Calculations on the reaction SiPh(OMe)3 → SiPh(OMe)2* + OMe* (SiPh(OMe)3 = trimethoxy(phenyl)silane) on amorphous Al2O3 film surface with an areal OH density of 7.2/nm² (2.22 nm² cell, gas at 10 Pa) with transition-state theory on HSE06-D3(BJ)//r2SCAN+rVV10 (remark: r2SCAN+rVV10 missed its lab check on sticking probabilities; one patch of a glass that a learned potential made; the slab has a lower form; with estimated vibrations) yield a log k (base 10, k in s⁻¹) for the surface reaction from the adsorbed state at 250 °C of 1.4. Calculations on the band of the Hf-N stretch of NH bonded to Hf and N (mixed with the skeletal bend at NH bonded to Hf and N; one mode per cell) at the reacting site after the step O-HfCl3* + N2H4 → O-HfCl2(NHNH2)* + HCl (earlier: HfCl4 binds at O-H and loses Cl as HCl) on α-cristobalite SiO2(101) with 4.9 single silanols per nm² (1.6 nm² cell) with GGA-PBEsol (remark: not checked against measurements; the product may have lower forms; rough, from few k-points) yield an in-plane IR intensity per cell (x + y) of 47 km/mol. Calculations on CF3 neutral loss (Al(CF3)3⁻ → Al(CF3)2⁻, gas phase) with ωB97M-V//ωB97X-D3(BJ) (remark: not checked against measurements) yield a 0 K dissociation energy of 2.84 eV. Calculations on an In atom (bonded to 5 O at 2.06 to 2.51 Å) in amorphous InGaZnO4 quenched at 3 K/ps (defect-free, quenched sample 3) with r2SCAN with semicore states (remark: such values missed their lab check, which had only other elements; a learned potential made the glass) yield a ¹¹⁵In nuclear quadrupole coupling constant (C_Q) of 201 MHz.